Calculated properties

| Formula | Symmetry | System | Theory | Remark | Result |
|---|---|---|---|---|---|
| dissociative electron attachment to gas-phase WH4 yielding WH3⁻ + H | - | - | r2SCAN-D4//ωB97X-D3(BJ) | not checked against measurements | 0 K thermochemical threshold energy 2.10 eV |
| wurtzite GaN | - | substitutional Nb on the Ga site (Nb_Ga), total spin moment of 0 μB in the +2 charge state and 1 μB in the +1 charge state | DD-r2SCAN | such values missed their lab check | vertical emission energy for radiative capture of an electron by the defect in charge state +2 0.48 eV; vertical absorption energy for exciting an electron from the defect at charge +1 to the conduction band 1.84 eV; vertical optical emission energy, defect to valence band, charge +1 before capture 1.85 eV; vertical absorption energy for exciting a valence band electron to the defect at charge +2 3.21 eV |
| S substituting for Sc at the coincidence interface of Al3Sc(111) with N-terminated TiN(111) | - | one solute atom per 0.87 nm², matched at 1:4 surface cells, rotated by 0°, TiN strained by -3.4% and -3.4% | RPBE | not checked against measurements; an idealized interface, with no sites tried inside the TiN | segregation energy at the most stable site, relative to a substitutional site in bulk Al3Sc (negative = favorable segregation) -0.85 eV |
| gaseous CuClBr | - | name: bromochlorocopper | ωB97M-V//ωB97X-D3(BJ) | - | Cu 3d character of the excess-electron orbital in the relaxed anion 60 %; Br 4p character of the excess-electron orbital in the relaxed anion 24 %; Cl 3p character of the excess-electron orbital in the relaxed anion 16 %; √⟨r²⟩ of the excess-electron orbital at the anion's equilibrium structure 1.7 Å |
| gaseous CF3Cl | - | name: chlorotrifluoromethane | ωB97X-D3(BJ) | - | zero-point vibrational energy (ZPVE) 0.415 eV; lowest normal-mode frequency (harmonic) 348 cm⁻¹; largest harmonic wavenumber 1235 cm⁻¹ |
| a-InGaZnO (In:Ga:Zn = 10:1:1) | - | In atom (bonded to 7 O; to 6 O without the defect; 2.40 Å from the defect) at interstitial H (charge -1; as a hydroxyl; nearest metals Ga at 2.4 Å, In at 2.4 Å, Zn at 2.6 Å, In at 2.8 Å and In at 3.1 Å) | LAK on r2SCAN geometries | such values missed their lab check, which had only other elements; a learned potential made the glass; metals trap two of the electrons, and in HSE06 such forms are almost never as stable as charge +1; includes a lasting rearrangement of the glass | quadrupole coupling constant C_Q of ¹¹⁵In 94 MHz |
| amorphous Si3N4 with 4.3 NH2 and 4.3 NH per nm² | - | reaction N-H* + HfCpCl3 → N-Hf(C5H5)Cl2* + HCl (HfCpCl3 = trichloro(cyclopentadienyl)hafnium) at a full inhibitor layer of acetylacetone (enol) (bound by Hacac + NH2* → C5H7O2* + NH3; 3.4 per nm²), less one molecule per cell,, 1.16 nm² cell | r2SCAN+rVV10 | not checked against measurements; from a constrained structure, not a true saddle; its edge-sharing tetrahedra may be unusually reactive; one patch of a glass that a learned potential made; the slab has a lower form | transition-state energy relative to the separated reactants 1.19 eV; activation energy from the adsorbed state 2.24 eV; TS energy on the inhibited surface relative to that on the uninhibited surface, each at its best site 1.85 eV |
| one Ir adatom at the A step of Ru(0001), the step with a square microfacet | - | - | RPBE | the same calculation in r2SCAN+rVV10 missed its lab check on metal adatoms | adatom adsorption energy at the lower step edge, referenced to the isolated atom (negative if bound) -6.477 eV |
| IrAl | Pm-3m | free-standing 1.06 nm thick (110) film, 5 atomic layers, with 7.9 H atoms/nm² adsorbed in an ordered layer on the top face | DFT-r2SCAN | this method missed its lab check on elements' work functions | electron work function W, mean of the top and bottom sides 5.12 eV |
| clean TiN(100) surface | - | (1-ethyl-1,4-cyclohexadiene)(ethylbenzene)ruthenium adsorbed on a full inhibitor layer of ethanol (bound by EtOH → C2H5O* + ½ H2; 6.7 per nm²), less one molecule per cell,, surface cell area 1.78 nm², p = 10 Pa | transition-state theory on optB88-vdW//r2SCAN+rVV10 | not checked against measurements; its electronic state is in doubt; with estimated vibrations | log10(θ) at adsorption-desorption equilibrium for the intact molecule, 250 °C, reactions ignored -6.7 |
| α-cristobalite SiO2 (101) with silanol number αOH = 4.9 nm⁻² (single silanols) | - | C atom (in C2F4; bonded to 2 F and C, and to Si of the surface) of reacted C2F4 (turned into C2HF4O (with OH from the slab, on Si)), at a coverage of 0.61/nm² | r2SCAN on r2SCAN+rVV10 geometries | other products may be lower | Bader atomic charge q(C) in the electronic ground state 0.60 e; final-state partial charge on C from Bader analysis, including the charge of the core hole 0.05 e; adsorbate Bader electron gain in the core-hole state (overstates charge transfer) 0.29 |
| V_O near the a-Al2O3/a-InGa3Zn2O8 interface | - | 0.4 Å into the amorphous Al2O3 from interface 2, total charge +2, reaction: H in the O vacancy + H on a nearby anion → the vacancy + H2 | DFT-r2SCAN | one path at one site in one model; the H2 is bound to the site; an end point may not be fully relaxed; a doubtful saddle; no saddle lies above both ends; more than one step, with one saddle converged; not checked against measurements | reverse barrier 0.00 eV |
| Cu + Pt system (two neutral atoms in free space) | - | head-on impact, CM-frame energies, lowest electronic state obtained | scalar-relativistic CCSD(T) | not checked against measurements; lacks spin-orbit coupling, which matters here; less sure, as one determinant describes the pair poorly | r_min at 30 eV 1.353 Å |
| low-density a-InGaZnO4 model with ρ = 5.24 g·cm⁻³ | - | O atom (bonded to 1 In, 1 Ga and 1 Zn; 3.08 Å from the defect) at an O vacancy holding one H (charge +1; as H on metal; the missing O was bonded to 1 In, 1 Ga and 1 Zn; nearest metals Zn at 1.9 Å, In at 2.2 Å, Zn at 2.7 Å, Ga at 2.9 Å and In at 3.2 Å) | LAK on r2SCAN geometries | such values missed their lab check; a learned potential made the glass | ¹⁷O quadrupole coupling constant (C_Q) 4.64 MHz |
| Mo self-diffusion along the Σ3 (110) twist grain boundary in bcc Mo | - | - | DFT-r2SCAN | this method missed its lab check | Mo vacancy formation energy 2.70 eV; formation energy of the Mo self-interstitial atom (SIA) 6.54 eV |
| O vacancy in the interfacial region of orthorhombic Hf0.5Zr0.5O2(100) on amorphous SiO2 | - | 1.8 Å into the amorphous SiO2 from interface 1, total charge +1, reaction: Si-H-Si → Si-Si + H on a nearby anion | HSE06 + transition-state theory with a kT/h prefactor | one path at one site in one model; not checked against measurements | log10 of the forward rate constant (s⁻¹) from the ZPE-corrected barrier at 125 °C -7.2; log10 of the forward rate constant (s⁻¹) from the ZPE-corrected barrier at 400 °C 1.2; log10 of the ZPE-corrected reverse rate constant in s⁻¹ at 125 °C -30.0; log10 of the ZPE-corrected reverse rate constant in s⁻¹ at 400 °C -12.3 |
| 4H-SiC(0001), with one H on each top Si atom, after adsorbing 6.1 O per nm² | - | removal of one surface atom as Si(g), cell area 0.98 nm² | r2SCAN+rVV10 | not checked against measurements; a rebuilt layer, which a real surface needn't reach; an upper bound; on the hexagonally stacked one of this polytype's two terraces; this coverage is unstable against its neighbours, or a lower structure was missed | removal energy at the easiest site found, with any ligands taken from the surface 11.32 eV |
| reaction 1/2 [CoCl2]2(g) + 3/2 Si2H6(g) → CoSi2(s) + SiCl2(g) + 9/2 H2(g) | - | - | ωB97M-V with measured sublimation enthalpies and rev-vdW-DF2's formation energy of the solid | this method missed its lab check | ΔH_298K for the reaction -2.40 eV |
| N in place of O in the a-Al2O3 stack between TiN(001) electrodes | - | in amorphous Al2O3, 8.1 Å from the outermost electrode layer at interface 1, site with 3 Al nearest neighbours, areal density 8.6×10¹³ cm⁻² | LAK | one site in one model; includes a wider rearrangement of the stack; not checked against measurements | E_form (EF = electrode Fermi level, μ referenced to molecular N2 and O2) 2.38 eV |
| aqueous-phase rupture of the Ge–O linkage in GeF3-OSiH3, a cluster mimicking the oxide on SiGe, by HF in the presence of H3O⁺ | - | microsolvated by 3 additional H2O, c(preassociated etchant) = 1 mol/L, associative path | r2SCAN-D4/SMD//B3LYP-D4 | this method missed its lab check; in ωB97M-V/SMD it lies below a neighboring minimum, so is no barrier from that side | ΔG(separated reactants → H-transfer TS3) at 25 °C -35.3 kJ/mol |
| C | Fd-3m | complex of substitutional N and substitutional O (N_C–O_C), lowest-energy configuration for each charge state | DD-r2SCAN | - | lowest diagonal component of the elastic dipole tensor in its principal axes, for charge state +1 and a Fermi level at the valence band edge (positive if it swells the crystal) -5.7 eV; elastic dipole P_mid (intermediate eigenvalue, positive for outward expansion of the crystal), charge +1, EF = VBM -5.7 eV; most positive principal value of the elastic dipole tensor for charge state +1, Fermi level pinned at the VBM (positive for an expansive defect) 27.9 eV |
| the gas-phase dissociation SbEtCl2 → SbCl2 + C2H5 | - | - | B2GP-PLYP-D3(BJ)//ωB97X-D3(BJ) | not checked against measurements | bond strength (BDE, 0 K) 2.37 eV |
| Cu | Fm-3m | relaxed [111] tensile loading at a fixed hydrostatic pressure of 4 GPa, with the pressurized crystal as the stress and strain reference | DFT-r2SCAN | - | frequency of the softest non-translational phonon mode in a small supercell under 10% tensile strain (negative values denote imaginary modes) 2.18 THz |
| solid Co(C6H10)(C5H5) (C6H10 has SMILES C=C(C)C(=C)C) | - | crystalline molecular solid, P21/c symmetry, primitive-cell Z = 4 | PBE0-D4//rev-vdW-DF2 | the same calculation in rev-vdW-DF2 missed its lab check on differences between like compounds | static energy of sublimation ΔE_sub, phonons and molecular vibrations excluded 78.8 kJ/mol; subl. enthalpy (298 K) 72.7 kJ/mol; change in D4 dispersion energy on sublimation (static, gas minus crystal) 82.6 kJ/mol |